r2SCAN+U+rVV10 gives T′-Pr$_{2}$CuO$_{4}$ (remark: 4f moments left out) a net moment of 0.00 μB per atom. r2SCAN+rVV10 predicts that SmBr$_{3}$ in #63 (remark: 4f moments left out) has a net moment of 0.00 μB per atom.